Relaxed structures from a DFT study of these cases:
- an O vacancy with added H and F near the interface of HfO2/SiO2 on Si(001)
- an O vacancy near the interface of HfO2/SiO2 on Si(001)

They can include metastable forms and reference structures, such as a clean host or a free molecule. Learned potentials proposed many of the starting structures, and made any amorphous part.

A periodic cell (FH5Hf33O129Si122), relaxed in r2SCAN:
290
Lattice="10.8885 0 0 0 10.8885 0 1.0762 -0.3654 37.9438" pbc="T T T"
O 2.841 2.739 0.128
O 8.301 8.124 0.178
Si 9.45 9.274 0.244
Si 4.024 3.861 0.271
Si 1.58 1.741 0.402
Si 1.991 7.052 0.358
Si 4.085 9.395 0.397
Si 7.501 1.804 0.55
Si 7.188 6.978 0.476
Si 9.168 3.586 0.584
Si 0.227 8.151 1.523
Si 2.81 0.057 1.596
Si 5.662 2.784 1.635
Si 8.471 0.026 1.696
Si 3.016 5.47 1.702
Si 5.616 8.201 1.72
Si 0.086 2.773 1.834
Si 8.292 5.391 1.778
Si 4.254 1.384 2.957
Si 9.767 6.801 2.978
Si 1.51 9.537 2.981
Si 7.015 9.581 3.024
Si 6.909 4.11 3.141
Si 1.544 4.168 3.05
Si 4.325 6.813 3.11
Si 9.766 1.304 3.176
Si 8.382 8.174 4.347
Si 5.609 0.032 4.364
Si 2.909 2.746 4.354
Si 8.329 2.712 4.424
Si 0.194 5.497 4.422
Si 2.892 8.196 4.369
Si 5.625 5.474 4.516
Si 0.236 10.844 4.476
Si 4.262 9.551 5.747
Si 1.585 1.383 5.768
Si 6.958 1.369 5.765
Si 4.227 4.088 5.783
Si 9.712 4.099 5.759
Si 7.036 6.845 5.785
Si 1.543 6.854 5.766
Si 9.707 9.507 5.775
Si 2.925 0.029 7.141
Si 8.334 0.002 7.1
Si 5.61 2.734 7.12
Si 11.08 2.735 7.116
Si 2.882 5.476 7.117
Si 8.368 5.458 7.145
Si 5.639 8.198 7.119
Si 11.063 8.169 7.143
Si 4.287 1.387 8.511
Si 9.693 1.366 8.459
Si 1.534 4.122 8.482
Si 6.973 4.087 8.477
Si 4.266 6.816 8.469
Si 9.712 6.82 8.521
Si 1.534 9.545 8.476
Si 6.997 9.554 8.495
Si 11.022 -0.015 9.825
Si 8.323 2.712 9.831
Si 2.924 2.787 9.829
Si 5.616 5.447 9.837
Si 2.917 8.195 9.82
Si 5.662 0.032 9.863
Si 11.065 5.458 9.868
Si 8.337 8.186 9.872
Si 1.528 1.386 11.072
Si 9.654 4.093 11.178
Si 6.947 6.816 11.203
Si 1.551 6.852 11.187
Si 4.299 9.545 11.18
Si 7.01 1.363 11.273
Si 4.289 4.113 11.26
Si 9.668 9.546 11.272
Si 2.917 0.08 12.412
Si 11.029 2.673 12.425
Si 5.658 2.731 12.64
Si 2.923 5.541 12.566
Si 8.287 5.452 12.556
Si 5.605 8.164 12.598
Si 11.082 8.182 12.575
Si 8.286 -0.034 12.711
Si 1.505 4.08 13.68
Si 1.611 9.626 13.788
Si 4.26 1.317 13.906
Si 9.773 1.339 13.924
Si 9.69 6.784 13.892
Si 6.986 4.112 14.033
Si 4.186 6.92 14.04
Si 6.886 9.449 14.12
Si 2.649 2.589 15.018
Si 10.912 5.193 15.065
Si 0.554 0.26 15.213
Si 8.72 2.969 15.19
Si 3.223 8.777 15.245
Si 5.035 10.405 15.245
Si 5.81 5.774 15.265
F 9.596 9.494 15.295
H 6.918 6.783 15.447
Si 8.568 8.236 15.376
O 1.557 1.507 15.533
O 9.825 4.096 15.681
H 0.809 5.839 16.14
O 3.108 3.368 16.374
O 8.201 2.174 16.523
H 5.349 -0.05 16.637
O 2.453 8.657 16.722
O 11.357 10.5 16.72
O 5.214 5.521 16.77
O 8.692 7.86 16.985
Si 1.284 9.412 17.593
Si 2.644 3.355 17.928
O 6.54 3.594 17.866
Si 7.898 2.722 18.016
O 10.096 5.892 18.027
O 1.124 3.957 18.08
Si 5.367 4.672 18.129
O 11.099 8.319 18.129
Si 9.729 7.46 18.191
O 2.715 1.847 18.505
O 9.278 3.448 18.51
O 3.887 4.177 18.611
Si 10.56 4.467 18.663
O 1.997 10.185 18.831
O 7.445 1.532 18.988
O 5.97 5.575 19.326
Si 2.122 0.757 19.538
O 8.99 7.707 19.642
O 0.632 1.313 19.908
O 6.713 10.079 19.989
O 10.777 4.711 20.237
Si 7.572 0.559 20.26
O 9.177 0.289 20.403
Si 6.415 5.189 20.835
O 3.008 0.637 20.879
Si 10.433 1.052 21.049
O 7.861 4.533 21.093
Si 9.218 7.988 21.229
Hf 6.033 8.812 21.32
O 5.313 4.154 21.463
O 6.412 6.666 21.53
O 10.395 8.953 21.562
O 7.133 1.205 21.665
O 3.29 5.767 21.668
Hf 9.75 4.471 21.838
O 10.06 2.423 21.909
O 4.18 8.242 21.886
O 9.352 6.585 22.093
O 1.581 7.704 22.141
O 7.888 8.577 22.067
O 2.869 3.16 22.189
Si 3.915 4.375 22.21
O 11.067 0.282 22.331
Si 3.044 7.195 22.37
O 5.426 10.286 22.581
Hf 3.177 1.05 22.801
Hf 0.717 9.238 23.11
O 11.316 4.827 23.155
Hf 7.608 6.647 23.347
O 2.607 9.967 23.28
Hf 6.607 0.858 23.547
O 4.933 1.971 23.59
O 1.608 1.82 23.738
O 6.493 5.019 23.829
O 3.861 4.614 23.865
Hf 10.456 1.544 23.956
O 8.431 1.995 24.016
O 8.883 4.874 23.962
O 3.369 7.219 24.046
O 5.904 7.628 24.051
Hf 4.461 9.204 24.125
Hf 1.866 3.835 24.182
Hf 10.451 6.042 24.741
O 11.487 7.835 24.651
O 10.65 10.604 24.729
O 8.754 7.465 24.798
O 6.238 10.158 24.899
Hf 7.526 3.617 25.02
Hf 5.062 5.937 24.992
O 3.735 0.348 25.055
O 11.017 3.079 25.26
O 1.399 5.489 25.476
O 6.603 1.679 25.557
Hf 4.564 2.21 25.727
O 2.736 3.015 25.905
O 5.608 4.021 25.938
Hf 2.175 7.327 26.009
O 3.733 8.784 26.028
O 6.718 6.28 26.33
O 3.778 6.036 26.511
O 8.617 9.777 26.528
O 9.808 6.002 26.615
Hf 6.834 -0.237 26.765
O 1.468 0.782 26.845
Hf 8.314 7.595 26.792
Hf 10.537 10.428 26.785
O 8.013 3.766 26.914
O 1.294 9.126 26.866
Hf 3.034 10.483 26.901
O 9.936 1.459 27.034
Hf 0.95 2.721 27.159
O 4.705 0.896 27.354
O 6.506 8.823 27.561
Hf 6.523 4.921 27.897
O 9.986 7.952 28.025
O 1.961 6.913 28.07
O 7.278 1.137 28.2
O 10.403 3.918 28.206
O 2.251 3.797 28.319
Hf 8.889 2.5 28.381
O 4.915 3.673 28.454
Hf 3.39 5.477 28.493
O 8.037 6.178 28.553
Hf 9.968 5.858 28.754
O 5.235 6.393 28.851
O 2.783 9.729 28.863
O 10.632 10.341 28.87
Hf 0.847 8.518 28.975
Hf 5.606 1.885 29.207
O 0.933 1.872 29.344
O 7.308 3.474 29.405
Hf 5.768 8.336 29.388
O 5.416 10.494 29.663
O 3.734 1.515 29.896
O 11.083 6.942 30.113
Hf 2.361 2.977 30.199
O 9.289 1.888 30.276
O 2.911 5.12 30.379
O 7.383 8.209 30.365
Hf 3.61 10.372 30.52
Hf 10.906 0.495 30.582
O 9.541 4.674 30.736
O 4.406 8.479 30.888
O 0.93 9.368 30.883
O 5.854 2.508 31.238
Hf 7.934 3.251 31.395
O 1.947 0.866 31.601
O 1.057 3.696 31.651
Si 7.713 8.407 31.934
Si 10.579 4.512 31.955
O 3.503 3.386 32.067
O 7.07 4.933 32.067
Hf 11.167 7.875 32.134
O 9.174 7.844 32.194
O 9.883 0.093 32.271
O 2.395 7.22 32.255
O 7.464 9.955 32.307
Si 4.832 2.604 32.51
Hf 2.516 5.192 32.456
O 7.811 1.71 32.622
O 11.237 5.822 32.621
O 3.209 9.844 32.697
O 6.501 7.594 32.751
Si 8.41 0.249 32.916
O 4.259 1.121 32.882
O 4.721 5.949 32.937
Si 2.745 0.481 32.99
Hf 4.055 7.96 32.955
O 9.755 3.601 33.056
Si 6.371 5.941 33.084
O 5.437 3.322 33.843
O 11.189 8.728 33.923
O 1.917 0.783 34.307
O 2.433 5.203 34.417
O 8.259 0.07 34.539
O 7.178 5.836 34.498
Si 9.973 3.445 34.719
O 3.41 7.621 34.812
O 11.498 2.889 35.057
O 8.776 2.517 35.245
O 9.247 7.471 35.23
O 3.477 2.542 35.319
O 9.629 4.919 35.273
Si 1.945 1.962 35.432
Si 5.104 2.801 35.369
Si 2.432 6.459 35.434
Si 10.744 8.144 35.352
Si 7.802 1.246 35.548
O 6.188 1.572 35.512
Si 8.475 6.064 35.462
O 11.813 6.987 35.72
O 5.428 3.808 36.611
O 10.792 9.228 36.592
O 1.846 1.274 36.896
O 2.854 5.888 36.898
O 8.145 0.786 37.048
O 7.85 5.998 36.96
H 5.809 9.603 37.13
H 10.731 3.644 37.2
O 4.078 7.895 37.864

A periodic cell (FH5Hf33O129Si122), relaxed in r2SCAN:
290
Lattice="10.8885 0 0 0 10.8885 0 1.0762 -0.3654 37.9438" pbc="T T T"
O 2.871 2.736 0.119
O 8.334 8.118 0.173
Si 9.476 9.276 0.24
Si 4.049 3.863 0.264
Si 1.608 1.74 0.398
Si 2.02 7.054 0.354
Si 4.121 9.392 0.385
Si 7.528 1.805 0.544
Si 7.216 6.978 0.475
Si 9.201 3.585 0.576
Si 0.261 8.156 1.516
Si 2.847 0.057 1.583
Si 5.693 2.79 1.627
Si 8.503 0.029 1.69
Si 3.047 5.471 1.697
Si 5.65 8.206 1.717
Si 0.119 2.775 1.831
Si 8.33 5.391 1.769
Si 4.292 1.383 2.946
Si 1.581 4.167 3.046
Si 9.806 6.801 2.97
Si 1.551 9.537 2.97
Si 7.053 9.581 3.02
Si 6.949 4.11 3.131
Si 4.362 6.813 3.101
Si 9.803 1.303 3.168
Si 2.95 2.745 4.346
Si 8.425 8.174 4.34
Si 5.65 0.035 4.358
Si 8.37 2.714 4.415
Si 0.235 5.499 4.415
Si 2.933 8.197 4.359
Si 5.667 5.475 4.502
Si 0.279 10.844 4.463
Si 9.756 4.098 5.749
Si 4.306 9.55 5.737
Si 1.629 1.378 5.757
Si 7.002 1.371 5.756
Si 4.276 4.088 5.769
Si 7.079 6.843 5.772
Si 1.591 6.854 5.757
Si 9.758 9.506 5.765
Si 2.971 0.027 7.133
Si 8.387 0.006 7.084
Si 0.24 2.733 7.103
Si 5.657 2.738 7.111
Si 2.938 5.478 7.103
Si 8.41 5.456 7.132
Si 0.228 8.17 7.135
Si 5.685 8.196 7.107
Si 4.332 1.39 8.497
Si 9.743 1.368 8.45
Si 1.595 4.116 8.458
Si 7.02 4.088 8.472
Si 4.322 6.812 8.465
Si 9.761 6.816 8.501
Si 1.592 9.538 8.475
Si 7.051 9.555 8.47
Si 5.714 0.031 9.83
Si 11.082 -0.01 9.811
Si 8.37 2.712 9.825
Si 2.984 2.795 9.824
Si 5.671 5.448 9.842
Si 11.121 5.444 9.83
Si 2.975 8.183 9.825
Si 8.393 8.191 9.846
Si 1.589 1.389 11.062
Si 9.724 4.09 11.153
Si 1.598 6.814 11.167
Si 7.019 6.826 11.19
Si 4.377 9.544 11.163
Si 9.729 9.544 11.247
Si 7.042 1.358 11.252
Si 4.349 4.112 11.27
Si 3.002 0.09 12.382
Si 11.08 2.667 12.418
Si 8.414 5.499 12.524
Si 11.144 8.171 12.539
Si 5.731 2.73 12.648
Si 2.962 5.528 12.573
Si 5.712 8.195 12.595
Si 8.337 -0.035 12.671
Si 1.553 4.033 13.71
Si 1.69 9.602 13.707
Si 4.299 1.314 13.922
Si 9.786 1.332 13.899
Si 9.786 6.83 13.921
Si 7.14 4.157 13.965
Si 4.246 6.988 13.991
Si 7.016 9.479 14.138
F 4.422 4.151 14.874
Si 0.533 0.147 15.108
Si 2.614 2.479 15.08
Si 10.979 5.187 15.077
Si 5.464 5.372 15.131
Si 8.777 2.981 15.196
Si 3.279 8.804 15.225
Si 5.115 10.408 15.232
Si 8.278 7.857 15.427
O 1.555 1.326 15.561
H 7.221 6.809 15.574
O 9.896 4.087 15.701
H 0.878 5.821 16.16
O 8.185 2.22 16.517
O 2.928 3.202 16.49
O 11.148 10.214 16.508
H 5.406 -0.049 16.63
O 5.369 5.617 16.745
O 2.472 8.674 16.683
O 8.858 8.084 16.967
Si 1.257 9.398 17.515
O 6.451 3.566 17.876
Si 7.845 2.745 18.012
Si 2.574 3.424 18.026
O 10.03 5.946 17.995
O 1.054 4.021 18.149
Si 5.36 4.736 18.104
Si 9.768 7.532 18.205
O 11.197 8.297 18.236
O 9.197 3.514 18.518
O 3.834 4.348 18.532
O 1.944 10.357 18.626
Si 10.477 4.534 18.676
O 2.721 2.015 18.785
O 7.435 1.53 18.973
O 5.983 5.6 19.318
Si 2.046 0.789 19.57
O 8.983 7.759 19.637
O 11.418 1.283 19.908
O 6.633 10.098 19.991
O 10.679 4.796 20.247
Si 7.499 0.574 20.263
O 9.091 0.274 20.464
Si 6.373 5.199 20.839
O 2.87 0.519 20.927
Si 10.358 1.044 21.077
O 7.807 4.532 21.126
Si 9.177 8.006 21.233
Hf 5.978 8.817 21.32
O 5.253 4.166 21.435
O 6.36 6.673 21.539
O 10.354 8.963 21.589
O 7.035 1.241 21.651
O 3.225 5.76 21.677
O 10.014 2.433 21.918
Hf 9.695 4.477 21.859
O 4.13 8.236 21.895
O 9.297 6.598 22.093
O 7.836 8.591 22.059
O 2.832 3.139 22.18
Si 3.864 4.367 22.204
O 1.53 7.704 22.163
O 11.005 0.288 22.359
Si 2.993 7.19 22.382
O 5.37 10.287 22.587
Hf 3.125 1.031 22.821
Hf 0.67 9.239 23.137
O 11.277 4.829 23.164
O 2.56 9.95 23.323
Hf 7.565 6.652 23.35
Hf 6.557 0.863 23.543
O 4.885 1.971 23.598
O 1.565 1.817 23.751
O 6.453 5.017 23.825
O 3.821 4.604 23.86
Hf 10.412 1.544 23.98
O 8.387 1.992 24.012
O 8.843 4.88 23.968
O 3.33 7.21 24.057
O 5.863 7.626 24.06
Hf 4.423 9.197 24.138
Hf 1.825 3.834 24.188
O 11.446 7.834 24.672
O 10.613 10.604 24.748
Hf 10.415 6.042 24.751
O 8.718 7.467 24.802
O 6.203 10.158 24.898
Hf 7.484 3.617 25.021
Hf 5.023 5.929 24.992
O 3.698 0.349 25.062
O 10.979 3.085 25.271
O 1.365 5.487 25.483
O 6.565 1.68 25.556
Hf 4.527 2.209 25.733
O 2.7 3.016 25.91
O 5.571 4.02 25.937
Hf 2.143 7.324 26.018
O 3.702 8.781 26.04
O 6.688 6.275 26.329
O 3.746 6.03 26.516
O 8.582 9.777 26.534
O 9.772 6 26.623
Hf 6.797 -0.238 26.764
Hf 8.28 7.596 26.795
Hf 10.502 10.422 26.8
O 1.436 0.781 26.854
O 7.981 3.763 26.912
O 1.265 9.125 26.875
Hf 3.001 10.481 26.91
O 9.906 1.457 27.035
Hf 0.923 2.72 27.168
O 4.676 0.891 27.357
O 6.476 8.818 27.559
Hf 6.495 4.921 27.899
O 9.958 7.955 28.026
O 1.934 6.912 28.078
O 7.251 1.137 28.197
O 10.373 3.918 28.209
O 2.225 3.798 28.325
Hf 8.86 2.499 28.381
O 4.89 3.67 28.455
Hf 3.364 5.477 28.499
O 8.006 6.18 28.558
Hf 9.938 5.859 28.759
O 5.21 6.392 28.854
O 2.756 9.728 28.869
O 10.604 10.34 28.882
Hf 11.709 8.517 28.981
Hf 5.584 1.883 29.209
O 0.911 1.873 29.349
O 7.285 3.476 29.407
Hf 5.751 8.332 29.392
O 5.396 10.489 29.663
O 3.714 1.511 29.899
O 11.056 6.941 30.115
Hf 2.344 2.974 30.204
O 9.265 1.887 30.276
O 2.894 5.116 30.385
O 7.369 8.211 30.368
Hf 3.591 10.367 30.523
Hf 10.887 0.496 30.589
O 9.524 4.673 30.74
O 4.387 8.474 30.888
O 0.911 9.367 30.888
O 5.838 2.505 31.237
Hf 7.915 3.249 31.397
O 1.931 0.863 31.606
O 1.041 3.692 31.654
Si 7.698 8.409 31.937
Si 10.563 4.509 31.958
O 3.489 3.383 32.073
O 7.059 4.934 32.071
Hf 11.153 7.871 32.138
O 9.16 7.848 32.2
O 9.867 0.097 32.277
O 2.382 7.214 32.257
O 7.448 9.957 32.309
Si 4.819 2.6 32.511
Hf 2.501 5.188 32.461
O 7.793 1.711 32.628
O 11.222 5.818 32.624
O 3.196 9.84 32.697
O 6.488 7.595 32.753
Si 8.393 0.25 32.919
O 4.248 1.116 32.882
O 4.712 5.947 32.944
Si 2.733 0.477 32.993
Hf 4.043 7.956 32.956
O 9.744 3.595 33.059
Si 6.362 5.942 33.089
O 5.435 3.316 33.84
O 11.19 8.725 33.924
O 1.913 0.78 34.314
O 2.424 5.202 34.422
O 8.248 0.067 34.542
O 7.177 5.84 34.5
Si 9.97 3.442 34.72
O 3.401 7.623 34.813
O 11.496 2.886 35.057
O 9.249 7.472 35.23
O 3.477 2.546 35.318
O 8.774 2.515 35.25
O 9.628 4.918 35.272
Si 1.946 1.963 35.434
Si 5.104 2.802 35.368
Si 2.429 6.458 35.437
Si 10.746 8.144 35.354
O 6.186 1.572 35.52
Si 8.477 6.065 35.462
Si 7.8 1.245 35.553
O 11.811 6.985 35.727
O 5.438 3.817 36.602
O 10.803 9.235 36.587
O 1.859 1.277 36.9
O 2.864 5.89 36.898
O 8.154 0.782 37.05
O 7.859 6 36.964
H 5.845 9.595 37.117
H 10.766 3.644 37.193
O 4.117 7.888 37.856

A periodic cell (FH5Hf33O129Si122), relaxed in r2SCAN:
290
Lattice="10.8885 0 0 0 10.8885 0 1.0762 -0.3654 37.9438" pbc="T T T"
O 2.847 2.74 0.131
O 8.309 8.123 0.183
Si 9.455 9.277 0.249
Si 4.028 3.864 0.275
Si 1.585 1.743 0.406
Si 1.997 7.055 0.361
Si 4.094 9.396 0.403
Si 7.193 6.98 0.482
Si 7.506 1.807 0.553
Si 9.175 3.588 0.59
Si 0.235 8.155 1.527
Si 2.817 0.059 1.6
Si 5.668 2.788 1.639
Si 8.478 0.029 1.7
Si 3.022 5.472 1.707
Si 5.624 8.204 1.728
Si 0.093 2.774 1.841
Si 8.3 5.393 1.784
Si 4.263 1.386 2.961
Si 9.777 6.804 2.983
Si 1.52 9.538 2.986
Si 7.025 9.583 3.031
Si 6.918 4.111 3.146
Si 1.553 4.168 3.057
Si 4.334 6.813 3.116
Si 9.774 1.304 3.181
Si 5.62 0.035 4.37
Si 2.919 2.747 4.361
Si 8.338 2.714 4.429
Si 0.204 5.499 4.427
Si 2.902 8.197 4.374
Si 8.395 8.177 4.353
Si 5.634 5.474 4.522
Si 0.246 10.844 4.481
Si 1.597 1.381 5.773
Si 6.969 1.37 5.772
Si 4.239 4.088 5.791
Si 9.723 4.1 5.763
Si 7.05 6.846 5.787
Si 1.556 6.854 5.772
Si 9.721 9.508 5.786
Si 4.275 9.551 5.751
Si 2.939 0.027 7.146
Si 8.347 0.005 7.109
Si 0.203 2.734 7.119
Si 5.623 2.735 7.129
Si 2.895 5.477 7.126
Si 8.38 5.46 7.149
Si 5.655 8.198 7.122
Si 11.08 8.168 7.153
Si 4.299 1.384 8.518
Si 9.706 1.371 8.468
Si 1.545 4.119 8.486
Si 6.987 4.091 8.483
Si 4.287 6.817 8.473
Si 9.728 6.816 8.528
Si 1.555 9.541 8.486
Si 7.012 9.553 8.5
Si 11.041 -0.013 9.825
Si 8.337 2.723 9.841
Si 2.936 2.786 9.834
Si 5.632 5.45 9.848
Si 2.946 8.193 9.831
Si 5.674 0.028 9.868
Si 11.077 5.448 9.877
Si 8.354 8.186 9.877
Si 1.542 1.385 11.079
Si 9.663 4.098 11.204
Si 1.582 6.832 11.182
Si 6.967 6.818 11.213
Si 4.326 9.542 11.201
Si 7.021 1.368 11.27
Si 4.302 4.109 11.264
Si 9.695 9.545 11.268
Si 2.934 0.082 12.419
Si 11.038 2.663 12.438
Si 5.662 2.725 12.644
Si 2.937 5.52 12.583
Si 8.306 5.475 12.587
Si 5.65 8.171 12.623
Si 11.117 8.168 12.554
Si 8.306 -0.027 12.693
Si 1.505 4.062 13.706
Si 1.633 9.607 13.776
Si 4.266 1.317 13.926
Si 9.775 1.327 13.938
Si 9.722 6.831 13.907
Si 6.992 4.105 14.033
Si 4.207 6.922 14.04
Si 6.958 9.469 14.131
Si 2.62 2.546 15.053
Si 10.914 5.204 15.075
H 9.698 9.55 15.145
Si 0.543 0.199 15.212
Si 8.72 2.969 15.197
Si 3.26 8.782 15.239
Si 5.08 10.405 15.243
Si 5.75 5.703 15.295
Si 8.753 8.418 15.353
O 1.56 1.427 15.58
O 9.822 4.102 15.68
F 6.946 6.713 15.723
H 0.82 5.827 16.157
O 3.054 3.347 16.403
O 8.185 2.185 16.53
H 5.367 -0.052 16.641
O 5.069 5.411 16.741
O 2.499 8.66 16.719
O 11.286 10.362 16.684
O 8.865 8.067 16.974
Si 1.315 9.376 17.597
O 6.481 3.573 17.87
Si 7.859 2.73 18.019
Si 2.585 3.362 17.953
O 10.041 5.918 18.001
O 1.066 3.967 18.086
Si 5.298 4.64 18.139
Si 9.78 7.508 18.198
O 11.218 8.255 18.222
O 2.67 1.863 18.533
O 9.224 3.48 18.515
O 3.823 4.173 18.655
Si 10.505 4.5 18.656
O 2.012 10.211 18.798
O 7.425 1.534 18.991
O 5.929 5.571 19.304
Si 2.092 0.758 19.549
O 9.002 7.744 19.633
O 0.589 1.282 19.906
O 6.67 10.092 19.993
O 10.731 4.753 20.227
Si 7.535 0.566 20.267
O 9.135 0.285 20.426
Si 6.383 5.2 20.818
O 2.97 0.633 20.894
Si 10.397 1.05 21.058
O 7.83 4.547 21.085
Si 9.2 8.004 21.226
Hf 6.001 8.821 21.322
O 5.284 4.167 21.456
O 6.381 6.678 21.511
O 10.369 8.969 21.583
O 7.091 1.222 21.666
O 3.259 5.778 21.67
Hf 9.719 4.481 21.833
O 10.034 2.434 21.902
O 4.147 8.254 21.888
O 9.325 6.596 22.084
O 7.861 8.585 22.057
O 2.846 3.167 22.191
Si 3.889 4.386 22.208
O 1.55 7.713 22.155
O 11.037 0.294 22.345
Si 3.015 7.205 22.375
O 5.396 10.298 22.587
Hf 3.154 1.059 22.812
Hf 0.691 9.25 23.126
O 11.29 4.832 23.152
Hf 7.583 6.656 23.335
O 2.582 9.975 23.293
Hf 6.58 0.868 23.551
O 4.909 1.984 23.598
O 1.584 1.83 23.744
O 6.469 5.03 23.825
O 3.838 4.626 23.864
Hf 10.432 1.556 23.963
O 8.407 2.004 24.015
O 8.858 4.883 23.955
O 5.88 7.637 24.041
O 3.346 7.229 24.051
Hf 4.436 9.213 24.13
Hf 1.843 3.846 24.182
Hf 10.427 6.05 24.738
O 11.459 7.845 24.663
O 10.629 10.618 24.739
O 8.727 7.47 24.792
O 6.216 10.165 24.903
Hf 7.502 3.627 25.018
Hf 5.04 5.947 24.99
O 3.714 0.359 25.06
O 10.995 3.092 25.265
O 1.377 5.499 25.473
O 6.582 1.689 25.56
Hf 4.543 2.221 25.735
O 2.715 3.026 25.905
O 5.587 4.032 25.935
Hf 2.153 7.335 26.013
O 3.713 8.792 26.033
O 6.696 6.29 26.33
O 3.757 6.043 26.512
O 8.598 9.785 26.529
O 9.785 6.01 26.613
Hf 6.814 -0.23 26.767
Hf 8.294 7.603 26.788
Hf 10.517 10.436 26.792
O 1.45 0.791 26.851
O 7.993 3.774 26.911
O 1.276 9.135 26.87
Hf 3.015 10.491 26.907
O 9.918 1.468 27.037
Hf 0.933 2.73 27.161
O 4.688 0.901 27.358
O 6.489 8.83 27.563
Hf 6.505 4.93 27.896
O 9.969 7.96 28.023
O 1.941 6.919 28.073
O 7.262 1.146 28.201
O 10.385 3.928 28.207
O 2.235 3.805 28.322
Hf 8.871 2.51 28.382
O 4.9 3.677 28.451
Hf 3.372 5.486 28.494
O 8.018 6.187 28.552
Hf 9.95 5.869 28.754
O 5.218 6.4 28.852
O 2.766 9.736 28.867
O 10.614 10.348 28.876
Hf 0.829 8.527 28.979
Hf 5.592 1.892 29.21
O 0.918 1.881 29.348
O 7.292 3.484 29.407
Hf 5.756 8.341 29.391
O 5.402 10.499 29.665
O 3.72 1.521 29.899
O 11.064 6.951 30.115
Hf 2.348 2.984 30.203
O 9.273 1.897 30.276
O 2.899 5.126 30.381
O 7.371 8.215 30.37
Hf 3.597 10.377 30.523
Hf 10.892 0.504 30.586
O 9.528 4.681 30.74
O 4.393 8.484 30.89
O 0.916 9.376 30.886
O 5.842 2.516 31.24
Hf 7.92 3.259 31.397
O 1.934 0.873 31.605
O 1.045 3.703 31.654
Si 7.701 8.416 31.939
Si 10.567 4.519 31.959
O 3.492 3.393 32.071
O 7.061 4.942 32.074
Hf 11.155 7.882 32.138
O 9.163 7.855 32.2
O 9.871 0.103 32.276
O 2.384 7.226 32.258
O 7.452 9.964 32.309
Si 4.821 2.611 32.514
Hf 2.505 5.198 32.459
O 7.799 1.719 32.627
O 11.225 5.829 32.623
O 3.198 9.85 32.7
O 6.491 7.603 32.757
Si 8.398 0.258 32.919
O 4.248 1.128 32.885
O 4.712 5.956 32.942
Si 2.734 0.488 32.993
Hf 4.044 7.966 32.959
O 9.747 3.606 33.061
Si 6.362 5.949 33.091
O 5.43 3.327 33.846
O 11.183 8.733 33.928
O 1.91 0.789 34.313
O 2.424 5.21 34.42
O 8.249 0.076 34.543
O 7.171 5.845 34.505
Si 9.967 3.45 34.723
O 3.401 7.629 34.815
O 11.492 2.895 35.063
O 9.242 7.477 35.236
O 3.472 2.549 35.325
O 8.771 2.523 35.251
O 9.624 4.925 35.277
Si 1.94 1.968 35.438
Si 5.099 2.807 35.373
Si 2.426 6.464 35.438
Si 10.739 8.149 35.357
O 6.183 1.578 35.519
Si 8.47 6.07 35.468
Si 7.796 1.252 35.553
O 11.807 6.992 35.727
O 5.426 3.815 36.614
O 10.79 9.234 36.597
O 1.846 1.28 36.903
O 2.853 5.894 36.901
O 7.848 6.003 36.968
O 8.144 0.79 37.052
H 5.82 9.603 37.137
H 10.739 3.647 37.206
O 4.089 7.894 37.869
